How well do first-principles methods describe Sr3Hg2 (P4/mbm)?

Lattice constant c
- calculated, GGA-PBE: 4.492 Å
- measured: 4.553 Å (U3Si2 type)

Lattice constant a
- calculated, GGA-PBE: 9.112 Å
- measured: 8.883 Å (U3Si2 type)